Simulation summary

ωB97M-V//ωB97X-D3(BJ) predicts that the reaction SbOF₂(g) + e⁻ → SbOF(g) + F⁻(g) (remark: not checked against measurements) has a 0 K thermochemical threshold energy of -0.26 eV.

GGA-PBEsol predicts that Fe on W's site in W (space group Im-3m) (remark: this method missed its lab check) has a relaxation volume ΔV_rel of -3.6 Å³, a slope of the defect formation energy versus biaxial strain in the (110) plane (tensile positive) of 84 meV/% and a strain derivative of the defect formation energy under uniaxial tension along [100] of 32 meV/%.